Calculations on a (10-10)-oriented film of titanium tin antimonide (Ti<sub>6</sub>SnSb<sub>2</sub>) (film thickness ~12 Å, plane indexed on the ordered lattice, Zr replacing the outermost Ti atoms) with DFT-PBEsol yield a mean distance to the nearest neighbour of 2.739 Å, a height between the outermost atoms of 10.99 Å and a distance from a replaced site to the nearest atom of the rest of the film of 2.916 Å.

With DFT (r2SCAN), we obtain for a (010)-oriented surface of magnesium lead tin selenide (MgPb<sub>2</sub>SnSe<sub>4</sub>) in C2/m, #12 (thickness t = 4.2 Å) a mean distance to the nearest neighbour of 2.696 Å, a distance between the film's outermost nuclei of 2.626 Å and a shortest distance between two atoms of 2.611 Å.

Calculations on MnP-type WP (010) (thickness t = 9.7 Å) with DFT (r2SCAN) yield a mean distance to the nearest neighbour of 2.394 Å, a distance between the film's outermost nuclei of 8.305 Å and a shortest distance between two atoms of 2.312 Å.

Calculations on the (110) surface of TiIrZn2 in F-43m (6.5 Å film) with DFT (r2SCAN) yield a mean distance to the nearest neighbour of 2.546 Å, a distance between the film's outermost nuclei of 4.947 Å and a shortest distance between two atoms of 2.485 Å.

Calculations on the (110) surface of Rh5CuAl4 in P4/mmm (4.2 Å film) with DFT (r2SCAN) yield a mean distance to the nearest neighbour of 2.502 Å, a distance between the film's outermost nuclei of 2.353 Å and a shortest distance between two atoms of 2.461 Å.

With DFT (r2SCAN), we obtain for a (11-20)-oriented surface of CoAu<sub>2</sub>CuSn<sub>4</sub> intermetallic in P3m1, #156 (thickness t = 8.2 Å) a mean distance to the nearest neighbour of 2.601 Å, a distance between the film's outermost nuclei of 6.554 Å and a shortest distance between two atoms of 2.478 Å.

Calculations on C1 Hf5 N4 (110) in C2/m, #12 (thickness t = 6.0 Å) with DFT (r2SCAN) yield a mean distance to the nearest neighbour of 2.086 Å, a distance between the film's outermost nuclei of 5.112 Å and a shortest distance between two atoms of 1.997 Å.

Calculations on a (001)-oriented surface of hafnium boride (HfB<sub>12</sub>) in Fm-3m, #225 (thickness t = 3.7 Å) with DFT (r2SCAN) yield a mean distance to the nearest neighbour of 1.744 Å, a distance between the film's outermost nuclei of 2.476 Å and a shortest distance between two atoms of 1.646 Å.

Calculations on a (110)-oriented surface of CoPt intermetallic in P4/nmm, #129 (thickness t = 7.6 Å) with DFT (r2SCAN) yield a mean distance to the nearest neighbour of 2.464 Å, a distance between the film's outermost nuclei of 5.782 Å and a shortest distance between two atoms of 2.381 Å.

Calculations on the (110) surface of HfTaC2 in P4/nmm (11.3 Å film) with DFT (r2SCAN) yield a mean distance to the nearest neighbour of 2.184 Å, a distance between the film's outermost nuclei of 9.260 Å and a shortest distance between two atoms of 2.061 Å.

Calculations on 6R-CaSi<sub>2</sub> (11-20) in R-3m, #166 (thickness t = 7.7 Å) with DFT (r2SCAN) yield a mean distance to the nearest neighbour of 2.521 Å, a distance between the film's outermost nuclei of 6.273 Å and a shortest distance between two atoms of 2.271 Å.

Calculations on Cs2 Ge1 Se1 Te1 (010) in P2<sub>1</sub>/m, #11 (thickness t = 4.4 Å) with DFT-PBEsol yield a mean distance to the nearest neighbour of 2.829 Å, a distance between the film's outermost nuclei of 3.691 Å and a shortest distance between two atoms of 2.371 Å.

With DFT (r2SCAN), we obtain for a (001)-oriented surface of scandium ruthenium germanide (Sc<sub>6</sub>Ru<sub>5</sub>Ge) in Immm, #71 (thickness t = 13.5 Å) a mean distance to the nearest neighbour of 2.732 Å, a distance between the film's outermost nuclei of 11.45 Å and a shortest distance between two atoms of 2.667 Å.

Calculations on a (11-20)-oriented surface of calcium vanadium germanide (CaVGe<sub>3</sub>) in P6<sub>3</sub>/mmc, #194 (thickness t = 12.3 Å) with DFT (r2SCAN) yield a mean distance to the nearest neighbour of 2.598 Å, a distance between the film's outermost nuclei of 11.91 Å and a shortest distance between two atoms of 2.435 Å.

Calculations on a (0001)-oriented surface of Fe<sub>3</sub>Ni intermetallic in R-3m, #166 (thickness t = 4.8 Å) with DFT (r2SCAN) yield a mean distance to the nearest neighbour of 2.355 Å, a distance between the film's outermost nuclei of 3.810 Å and a shortest distance between two atoms of 2.314 Å.

Calculations on a (10-10)-oriented surface of YCu<sub>3</sub>Ga<sub>2</sub> intermetallic in P6<sub>3</sub>/mmc, #194 (thickness t = 3.5 Å) with DFT (r2SCAN) yield a mean distance to the nearest neighbour of 2.485 Å, a distance between the film's outermost nuclei of 2.162 Å and a shortest distance between two atoms of 2.384 Å.

Calculations on a (100)-oriented surface of LaNb<sub>2</sub>Al<sub>4</sub> intermetallic in I4/mmm, #139 (thickness t = 10.5 Å) with DFT (r2SCAN) yield a mean distance to the nearest neighbour of 2.755 Å, a distance between the film's outermost nuclei of 9.588 Å and a shortest distance between two atoms of 2.647 Å.

With hybrid DFT (HSE06), we obtain for Cd2 S2 Se3 Zn3 (11-20) in R3m, #160 (thickness t = 6.0 Å) a mean distance to the nearest neighbour of 2.396 Å, a distance between the film's outermost nuclei of 4.719 Å and a shortest distance between two atoms of 2.268 Å.

Calculations on the (001) surface of Ca8PtIn2 in C2/m (13.5 Å film) with DFT (r2SCAN) yield a mean distance to the nearest neighbour of 3.052 Å, a distance between the film's outermost nuclei of 12.10 Å and a shortest distance between two atoms of 2.819 Å.

Calculations on a (100)-oriented surface of mercury zinc telluride (Hg<sub>2</sub>ZnTe<sub>3</sub>) in I-4m2, #119 (thickness t = 9.0 Å) with hybrid DFT (HSE06) yield a mean distance to the nearest neighbour of 2.704 Å, a distance between the film's outermost nuclei of 7.349 Å and a shortest distance between two atoms of 2.608 Å.

With hybrid DFT (HSE06), we obtain for Br1 F3 Rb1 Sb1 (010) in P-1, #2 (thickness t = 6.8 Å) a mean distance to the nearest neighbour of 2.268 Å, a distance between the film's outermost nuclei of 4.866 Å and a shortest distance between two atoms of 1.922 Å.

With rVV10, we obtain for an isolated sheet of monoclinic VTe<sub>2</sub> in C2/m, #12 (2-layer slab) (remark: doubtful) a mean distance to the nearest neighbour of 2.667 Å, a height between the outermost atoms of 10.45 Å and a mean spacing of the layers of 6.665 Å.

Calculations on a (001)-oriented surface of rubidium thallium bromide (Rb<sub>2</sub>TlBr<sub>3</sub>) in Immm, #71 (thickness t = 21.5 Å) with hybrid DFT (HSE06) yield a mean distance to the nearest neighbour of 3.380 Å, a distance between the film's outermost nuclei of 19.28 Å and a shortest distance between two atoms of 3.311 Å.

Calculations on a sheet of Si2Te2I in P-1 (1 layer) with HSE06+D3 yield a mean distance to the nearest neighbour of 2.435 Å, a height between the outermost atoms of 5.326 Å, a lattice constant a of 6.861 Å and a lattice constant b of 7.535 Å.

Calculations on a (010)-oriented surface of hafnium titanium nitride (HfTi<sub>2</sub>N<sub>2</sub>) in Immm, #71 (thickness t = 4.1 Å) with DFT (r2SCAN) yield a mean distance to the nearest neighbour of 2.099 Å, a distance between the film's outermost nuclei of 2.320 Å and a shortest distance between two atoms of 2.061 Å.

With DFT (r2SCAN), we obtain for a (001)-oriented surface of SrZnGa<sub>2</sub> intermetallic in Cmcm, #63 (thickness t = 13.4 Å) a mean distance to the nearest neighbour of 2.691 Å, a distance between the film's outermost nuclei of 12.07 Å and a shortest distance between two atoms of 2.464 Å.

Calculations on a (110)-oriented surface of iron silicide (FeSi<sub>2</sub>) in P4/mmm, #123 (thickness t = 5.7 Å) with DFT (r2SCAN) yield a mean distance to the nearest neighbour of 2.294 Å, a distance between the film's outermost nuclei of 4.049 Å and a shortest distance between two atoms of 2.283 Å.

Calculations on a (11-20)-oriented surface of CoCu<sub>2</sub>Al<sub>4</sub> intermetallic in R-3m, #166 (thickness t = 5.5 Å) with DFT (r2SCAN) yield a mean distance to the nearest neighbour of 2.451 Å, a distance between the film's outermost nuclei of 4.288 Å and a shortest distance between two atoms of 2.400 Å.

With DFT-PBEsol, we obtain for a (0001)-oriented surface of lithium arsenide (Li<sub>3</sub>As) in P6<sub>3</sub>/mmc, #194 (thickness t = 3.9 Å) a mean distance to the nearest neighbour of 2.484 Å, a distance between the film's outermost nuclei of 2.451 Å and a shortest distance between two atoms of 2.452 Å.

With DFT (r2SCAN), we obtain for a (100)-oriented surface of MgPdGa intermetallic in Pnma, #62 (thickness t = 5.8 Å) a mean distance to the nearest neighbour of 2.626 Å, a distance between the film's outermost nuclei of 4.884 Å and a shortest distance between two atoms of 2.549 Å.

With hybrid DFT (HSE06), we obtain for Mg1 Se4 Si1 Tl2 (100) in I-42m, #121 (thickness t = 4.0 Å) a mean distance to the nearest neighbour of 2.582 Å, a distance between the film's outermost nuclei of 2.442 Å and a shortest distance between two atoms of 2.297 Å.

Calculations on a (110)-oriented surface of tantalum oxide (TaO) in Pm-3m, #221 (thickness t = 9.9 Å) with DFT (r2SCAN) yield a mean distance to the nearest neighbour of 2.016 Å, a distance between the film's outermost nuclei of 8.550 Å and a shortest distance between two atoms of 1.937 Å.